Simulation summary

Calculations on the (100) surface of ordered Ga0.5Al0.5Sb (P-4m2) (film 15.2 angstroms in thickness) with DFT-PBEsol yield a specific surface energy of 0.61 J m-2.

With DFT (r2SCAN), we obtain for ordered Mg0.5Zn0.5O (P3m1) a K_0 of 137 GPa.

Calculations on Ba7SrZn4S12 (barium strontium zinc sulfide) (Pm) with PET-MAD-S 1.6+D3(BJ) (machine-learned potential) yield a VRH shear modulus G of 28.82 GPa, a Young's modulus E in the Hill approximation of 71.88 GPa, a max. Γ phonon freq. (computed cell) of 331.4 cm-1, a ΔH_mix relative to Sr2ZnS3 (Pnma) and Ba2ZnS3 (Pnma) of -0.339 meV atom⁻¹, a Hill-averaged Poisson ratio of 0.247 and a speed of sound (longitudinal, polycrystalline) of 4.354 km/s.

With hybrid DFT (HSE06), we obtain for the (10-10) surface of wurtzite silicon carbide (H-passivated thin film, t = 8.0 Å) a calculated VBM–CBM gap of 3.98 eV. When bulk SiC (2H, P63mc) is measured, the band gap is 3.2 eV.

Calculations on the (010) surface of Na5LiC6 (sodium lithium carbide) (Imm2) (film 18.2 angstroms in thickness) with r2SCAN+D3(BJ)-ATM yield an IP of 4.90 eV.

With DFT (LDA), we obtain for Cd3ZnS2Se2 (Cm) (remark: doubtful: it includes the strain energy of another functional's geometry) a heat of formation of -0.62 eV/atom.

Calculations on TiMoSe2Te2 (P3m1) with rev-vdW-DF2 yield a mean density of states in a window of roughly ±0.4 eV centred on E_F of 0.443 states/eV per atom.

Calculations on Pb10S8TeSe (P-1) with DFT-PBE yield a mean separation ⟨d⟩ between tellurium and its 6 closest neighbors of 3.188 Å.